Computed values

β-Si$_3$N$_4$, Ti-for-Si substitution neighboring a B-for-Si substitution, charge 0, spin 1/2, about Cs symmetry, nucleus: N with 3 Si at 1.74 to 1.75 Å, 2.82 Å from the atom with the most spin, mean of 2 alike by DD-PBE0 on HSE06 geometries → isotropic ¹⁴N hyperfine coupling a 5.76 MHz, axial ¹⁴N hyperfine coupling b (A∥ = a + 2b) 4.68 MHz, quadrupole coupling eQVzz/h of ¹⁴N -1.49 MHz, net spin on the atom (in its Voronoi cell) 0.081 electrons
free-standing (010) slab of polar orthorhombic (Pca21) ZrO$_2$ with 6 cation layers, c-axis polarization, clean 2×1 cell, 1 substitutional La on Zr and 1 interstitial H per 54 Å² cell, dopants in the surface layer of cations by r²SCAN+rVV10 (remark: not checked against measurements) → solution energy (taking up hexagonal La2O3 and H2O and giving off monoclinic ZrO2) -2.185 eV per La, change on doping in the vacuum-level step (face near the dopants minus far face) -1.68 eV
amorphous HfAl2O5, one triplet O2 molecule, at one cell's lowest site, centred 0.89 Å from the nearest atom of the undisturbed glass, closest contact O to Hf 2.43 Å by PBE0-D3(BJ) on r²SCAN+rVV10 geometries (remark: not checked against measurements; a learned potential made the glass; bonds of the glass change; the search can miss sites where the gas takes an electron or reacts) → solution energy (from the free gas, negative if bound) 1.04 eV
($\bar{1}$11) face of monoclinic-phase HfO$_2$ hydroxylated to 2.3 terminal and 2.3 bridging OH nm⁻² with 2.3 coadsorbed H$_2$O nm⁻², surface Hf atom (bonded to 6 O, and to Cl of the adsorbate; 2.4 Å below the adsorbate-free surface's top heavy atom) beside reacted HCl (split into Cl (on Hf) and H (on O)), surface concentration Γ = 0.76 nm⁻² by r²SCAN+rVV10 (remark: other products may be lower) → shortest bond length Hf-O 2.05 Å, longest bond length Hf-O 2.17 Å, bond length Hf-Cl (to the adsorbate) 2.67 Å
amorphous ZrSiO$_4$ with one added Ru atom, charge state q = 0, lowest-energy site per supercell, averaged over supercells by r2SCAN meta-GGA (remark: not checked against measurements; a learned potential made the glass) → solution energy (against bulk Ru) 3.20 eV, solution energy (against a free Ru atom) -3.07 eV
a-Ga-Zn-O (cation ratio Ga:Zn = 1:1), Ga atom (bonded to 4 O; 3.88 Å from the defect) at an O vacancy holding two H (charge 0; as two H on metals; the missing O was bonded to 2 Ga and 1 Zn; nearest metals Ga at 1.7 Å, Ga at 2.0 Å, Zn at 2.4 Å, Zn at 3.0 Å and Zn at 3.3 Å) by HSE06 on r²SCAN geometries (remark: such values missed their lab check; a learned potential made the glass) → quadrupole coupling C_Q of ⁷¹Ga 14.9 MHz
RhSi in Pnma, S trapped at a vacancy of Rh, S adjacent to 4 Si and 1 Rh by r2SCAN meta-GGA → shortest S-Si distance 2.19 Å, shortest S-Rh distance 2.38 Å, distance of S from the nearest ideal Rh site (a vacated one) 0.65 Å
HfO$_2$:Sr (tetragonal P42/nmc, 6.25 cat.% Sr, compensating V_O at 3.12% of O sites, dopants sequentially filling adjacent cation planes ⊥ polar-phase c axis), supercell of Hf$_{30}$Sr$_2$O$_{62}$, σ$_{ij}$ = 0 for all components by HSE06 on r²SCAN+rVV10 geometries (remark: not checked against measurements; the tetragonal cell is distorted, and is tetragonal only on average) → calculated band gap (counting any defect levels) 5.8 eV
amorphous Ga-Zn oxide (Ga:Zn = 2:1), O atom (bonded to 1 Ga and 2 Zn; 3.48 Å from the defect) at an O vacancy holding one H (charge +1; as H on metal; the missing O was bonded to 2 Ga and 2 Zn; nearest metals Ga at 2.2 Å, Zn at 2.4 Å, Ga at 2.4 Å, Zn at 2.6 Å and Ga at 3.5 Å) by LAK on r²SCAN geometries (remark: such values missed their lab check; a learned potential made the glass) → quadrupole coupling C_Q of ¹⁷O 4.87 MHz
amorphous In-Zn oxide (In:Zn = 1:5), O atom (neighbours Zn at 1.91 Å (which has 4 O), Zn at 1.92 Å (4 O), Zn at 1.95 Å (3 O), Zn at 2.01 Å (4 O); 2.63 Å from the defect) at an O vacancy holding one H (charge +1; as H on metal; the missing O was bonded to 4 Zn; nearest metals Zn at 1.9 Å, Zn at 2.0 Å, Zn at 2.0 Å, Zn at 2.6 Å and In at 3.0 Å) by LAK ΔSCF on r²SCAN geometries (remark: not checked against measurements; a learned potential made the glass; without the cell's charged background, about 0.2 eV higher per unit of positive charge) → core-level O 1s binding-energy shift (relative to its element's mean in the defect-free film) 0.34 eV
HfS2 (P-3m1) with As on 5.56% of the S sites (1.7×10²¹ cm⁻³), bulk layered crystal, periodic array of neutral dopants, at the undoped r2SCAN+rVV10 lattice, no spin-orbit coupling by TASK on r²SCAN+rVV10 geometries (remark: not checked against measurements; its carriers are neither clearly free nor bound; the valence band edge is ill-defined) → mean energy of the majority-spin As p level in the valence band (above the valence band edge) -0.05 eV, bottom of the majority-spin As p level in the valence band (above the valence band edge) -0.68 eV, top of the majority-spin As p level in the valence band (above the valence band edge) 0.41 eV, filling of the majority-spin As p level in the valence band 98 %, share on As of the majority-spin As p level in the valence band 30 %
amorphous 1:3:2 indium-gallium-zinc oxide, O atom (bonded to 1 Ga and 2 Zn; 3.59 Å from the defect) at interstitial H (charge -1; as a hydroxyl; nearest metals Zn at 2.3 Å, Zn at 2.4 Å, Ga at 2.6 Å, In at 2.6 Å and In at 3.0 Å) by LAK on r²SCAN geometries (remark: such values missed their lab check; a learned potential made the glass; metals trap two of the electrons, and in HSE06 such forms are almost never as stable as charge +1) → quadrupole coupling C_Q of ¹⁷O 4.86 MHz
hydroxylated (101) face of α-cristobalite SiO$_2$ with 4.9 OH nm⁻² present as single silanols, band of the Si-O stretch of OH bonded to Si (mixed with the motion of the slab's own bonds; bend of OH bonded to Si; the higher in wavenumber of 2 such; one mode per cell) at the reacting site before the step B-O-H* + Hf(NMe2)4 → B-O-Hf(NMe2)3* + HNMe2 (earlier: BCl3 binds at O-H and loses Cl as HCl, then H2O replaces the grafted group's Cl with OH, releasing HCl (twice)), A$_{cell}$ = 1.6 nm² by r²SCAN+rVV10 (remark: not checked against measurements) → infrared intensity (per cell, field normal to the surface) 7.1 km/mol
bare Pt(111), ordered monolayer of the amine C12H27N (R-NH2 → RNH2*, R = dodecyl), 5 molecules per nm², 1 per cell by optB88-vdW on rev-vdW-DF2 geometries (remark: this kind of calculation missed its lab check; such changes were mostly too negative; noisy by about 0.05 eV) → change in work function on coating -3.67 eV
amorphous 1:3:6 indium-gallium-zinc oxide, Zn atom (bonded to 4 O; 3.46 Å from the defect) at an O vacancy holding one H (charge +1; as H on metal; the missing O was bonded to 2 Ga and 2 Zn; nearest metals Zn at 1.8 Å, Ga at 1.9 Å, Ga at 2.4 Å, Zn at 2.4 Å and Ga at 3.5 Å) by r2SCAN meta-GGA (remark: such values missed their lab check; a learned potential made the glass) → quadrupole coupling C_Q of ⁶⁷Zn -14.5 MHz, field-gradient asymmetry η 0.67
amorphous In-Ga-Zn oxide (In:Ga:Zn = 5:1:3), O atom (bonded to 2 In, 1 Ga and 1 Zn; 2.46 Å from the defect) at an O vacancy with one H 3.0 Å away (charge -1; as H on metal; the missing O was bonded to 1 Ga and 2 Zn; the metals nearest to the vacant site are Ga at 1.6 Å, Zn at 1.7 Å, Zn at 2.0 Å, Zn at 3.0 Å and Zn at 3.2 Å) by r2SCAN meta-GGA (remark: such values missed their lab check; a learned potential made the glass; it may ionize in a larger cell; metals trap two of the electrons, and in HSE06 such forms are almost never as stable as charge +1; the sign means little, as η is near 1) → quadrupole coupling C_Q of ¹⁷O -2.41 MHz, field-gradient asymmetry η 0.97
1T-SnS$_2$-monolayer-supported Bi6 cluster, most stable configuration found, no reaction with the surface by rev-vdW-DF2 (remark: the same calculation in r2SCAN+rVV10 missed its lab check) → binding energy per atom against free atoms (positive if bound) 2.45 eV, energy to split into adsorbed clusters of 4 and 2 atoms 1.28 eV, energy to split into adsorbed clusters of 3 and 3 atoms 1.14 eV
TaC in Fm$\bar{3}$m, Fe-for-C substitution by optB86b-vdW on r²SCAN geometries (remark: not checked against measurements) → solution energy (against bulk Fe and diamond) 3.69 eV
diamond cubic Si in Fd$\bar{3}$m, Mn interstitial neighboring a substitutional Ga atom, charge 0, spin 2, about Cs symmetry, nucleus: Si with 4 Si at 2.36 to 2.42 Å and 1 Mn at 2.74 Å, 2.74 Å from the atom with the most spin by r²SCAN on HSE06 geometries → net spin on the atom (in its Voronoi cell) 0.024 electrons
fragmentation of adsorbed Mo(PF$_3$)$_6$ into Mo(PF$_3$)$_5$ and PF$_3$ adspecies on Si-terminated Mo$_5$Si$_3$(110) by r²SCAN+rVV10//rev-vdW-DF2 (remark: the same calculation in rev-vdW-DF2 missed its lab check) → activation barrier from the adsorbed reactant 1.42 eV, energy of the transition state relative to the gas-phase reactant 0.83 eV
amorphous Ga-Zn oxide (Ga:Zn = 1:5), Zn atom (neighbours O at 1.97, 1.99 and 2.03 Å; H at 1.56 Å; nearest metal Zn at 2.90 Å; 1.56 Å from the defect) at interstitial H (charge -1; as H on metal; nearest metals Zn at 1.6 Å, Ga at 2.6 Å, Zn at 2.7 Å, Zn at 3.0 Å and Ga at 3.0 Å) by r2SCAN meta-GGA (remark: not checked against measurements; a learned potential made the glass; usually not the lowest form at this charge; includes a lasting rearrangement of the glass; without the cell's charged background, about 0.2 eV higher per unit of positive charge; with the core hole its sign may differ) → initial-state Zn 1s binding-energy shift (relative to its element's mean in the defect-free film) 0.44 eV, initial-state Zn 1s binding-energy shift (relative to the same atom without the defect) 0.17 eV
Ni(tmeda)Cl2 adsorbed on Al/Ni-terminated NiAl(110) precovered with 7.3 CH3 per nm², 1.64 nm² cell, tmeda: tetramethylethylenediamine by r²SCAN+rVV10//rev-vdW-DF2 (remark: the same calculation in rev-vdW-DF2 missed its lab check on clean surfaces; may be bound too weakly, as this method favours another spin) → adsorption energy (negative if bound) -0.97 eV, change in adsorption energy from the clean surface (positive if weaker) 0.47 eV
interstitial O near the interface of amorphous HfO2 on amorphous SiO2, 3.4 Å into the amorphous HfO2 from interface 2, bonded to 2 O at charge +2, bonded to 4 Hf at charge -2, Fermi level at the VBM of amorphous HfO2, against O2 molecules by HISS (remark: one site in one model; its depth differs with its charge; not checked against measurements) → formation energy (charge +1) 0.36 eV
zinc and silicon co-doped AlN, hexagonal BN-like polymorph with planarity enforced, 16.7% and 16.7% of cation sites respectively, lattice-matched in plane to wurtzite (0001), biaxially strained by +1%, one SQS supercell (Al$_{32}$Zn$_8$Si$_8$N$_{48}$) by GGA-PBEsol (remark: not checked against measurements) → lattice constant a 3.136 Å, lattice constant c 4.486 Å